DFT results

formula  symmetry  system  theory  remark  substitution energy E<sub>sub</sub> [eV]
ordered Si<sub>0.5</sub>Ge<sub>0.5</sub>  P3m1  Sn-for-Ge substitution (site 2 of 6), 1 in every 18 substituted  LAK  doubtful: it includes the strain energy of another functional's geometry  0.57
CdHgSTe  R3m  Se-for-Te substitution, 1 in every 7 substituted  PET-OMat-S (machine-learned potential)  -  -0.37
SnGe<sub>2</sub>SeTe<sub>2</sub>  P3m1  S-for-Te substitution (3-fold site), 1 in every 8 substituted  revTPSS  doubtful: it includes the strain energy of another functional's geometry  -0.14
HfTi<sub>2</sub>NbN<sub>4</sub>  P3m1  Bi-for-Ti substitution (site 1 of 2), 1 in every 8 substituted  SevenNet-l3i5 (machine-learned potential)  -  7.54
In<sub>2</sub>Al<sub>2</sub>As<sub>3</sub>Sb  R3m  Sn-for-Sb substitution, 1 in every 4 substituted  PBEsol  -  0.42
ordered In<sub>0.25</sub>Ga<sub>0.75</sub>S  P3m1  Pb-for-In substitution, 1 in every 4 substituted  SevenNet-l3i5 (machine-learned potential)  doubtful: it includes the strain energy of another functional's geometry  0.88
WGeSi  C2/m  Sb substituting for Ge, 1 in 12  PBEsol  -  1.48
CsCl-type CsBr  Pm-3m  Te substituting for Br, 1 in 16  PBEsol  -  3.36
1T-TiSe2  P-3m1  Ta substituting for Ti, under -3.6% of biaxial strain in the (0001) plane, 1 in 9  PBE+D3(BJ)  -  0.91
BeTeO4  I-4  In substituting for Be, 1 in 5  r²SCAN  -  3.67
ordered Ge<sub>0.25</sub>Si<sub>0.75</sub>  R-3  Sb-for-Ge substitution, 1 in every 8 substituted  PET-MAD-S 1.6 (machine-learned potential)  -  0.35
Ag<sub>5</sub>Pb<sub>2</sub>O<sub>6</sub>  P-31m  In-for-Ag substitution (3-fold site), 1 in every 10 substituted  PBEsol  -  -1.48